Computed values

[GGA-PBE] ordered Mg0.75Zn0.25O in #65: volume = 10.0 Å³/atom
[PBE+D3(BJ)] ordered W0.25Mo0.75S2 in #25: formation energy from the elements = -1.00 eV/atom
[GGA-PBEsol] hafnium disulfide, isolated sheet, uniaxial strain of +3% in the sheet plane, transverse to the shortest primitive vector: lowest q = 0 optical phonon frequency ν_opt (minus sign if imaginary) = 147.8 1/cm
[HSE06@PBE] Bi2Te2Se, sheet, +3% biaxial strain in its plane: calculated lowest direct band-gap energy E_dir = 1.667 eV